DFT results

Nb2V2S5Se3 in P3m1, under 3 GPa pressure by TASK -> magnetic moment 0.19 μB/atom
PdCo4 in C2/m by GGA-PBEsol -> magnetic moment 1.39 μB/atom
Ce3Pt4Ge2Si2 in Immm, under 4.5 GPa pressure by HSE (remark: doubtful: the cells may be in different spin or electronic states, so their differences needn't come from the stated change) -> magnetic moment 0.29 μB/atom
Co5Ge in P-3m1, under 10 GPa pressure by HSE -> magnetic moment 1.57 μB/atom
PrNi5 in P6/mmm by MGGAC -> magnetic moment 0.63 μB/atom
TiCrIrZn in F-43m, uniaxially strained by -3% along [001], zero transverse strain by optB88-vdW -> magnetic moment 0.72 μB/atom
L12 Fe3Ge, [001] axis strained uniaxially by +1% by PBEsol+SOC -> magnetic moment 1.56 μB/atom [experiment: unstrained Fe3Ge (cubic L1_2 (ε1), Pm-3m): saturation moment per atom = 1.65 μB (0 K)]
spinel nickel orthogermanate, uniaxially strained by +3% along [110], zero transverse strain by GGA-PBEsol -> magnetic moment 0.57 μB/atom
TiAlO3 in Pnma, [010] axis strained uniaxially by -1.5% by r²SCAN -> magnetic moment 0.20 μB/atom
Fe3CoNi8 in Cmmm, (001) plane strained biaxially by +1.5%, remaining dimensions unchanged by GGA-PBEsol -> magnetic moment 1.26 μB/atom
Re2SSeTe2 in R3m by HSE -> magnetic moment 0.33 μB/atom
La2NiO4 in I4/mmm by GGA-PBEsol -> magnetic moment 0.00 μB/atom
CoNiInSb in Pmma, (100) plane strained biaxially by +3%, remaining dimensions unchanged by HSE (remark: doubtful: the cells may be in different spin or electronic states, so their differences needn't come from the stated change) -> magnetic moment 0.39 μB/atom
vanadium(IV) oxyfluoride (VOF2) in Imm2, 90° spin spiral by rev-vdW-DF2 -> magnetic moment 0.00 μB/atom
CuMnO2 in P-1, +2% biaxial strain in the (001) plane, other dimensions held by GGA-PBEsol -> magnetic moment 0.00 μB/atom
MoTlOF2 in P4/mmm, P4/mmm order by TM -> magnetic moment 0.15 μB/atom
CsCl-type neptunium monoarsenide by GGA-PBEsol -> magnetic moment 1.94 μB/atom
CrCoF6 in R-3 by DFT-LDA -> magnetic moment 0.12 μB/atom
Sc4ZrFe5 in P4/mmm, under 6 GPa pressure by r²SCAN -> magnetic moment 0.40 μB/atom
FePt2Pd6 in C2/m, +1.5% shear strain between [001] and [010] by GGA-PBEsol -> magnetic moment 0.55 μB/atom
EuLi4P3 in P4/mmm by HSE -> magnetic moment 0.81 μB/atom
CrRu in Pm-3m by r²SCAN -> magnetic moment 1.08 μB/atom
CoPt4 in I4/mmm, collinear AFM, moments changing sign from one (101) plane to the next by GGA-PBEsol -> magnetic moment 0.00 μB/atom
Mn2IrAl2B2 in Cmmm by OFR2 -> magnetic moment 0.16 μB/atom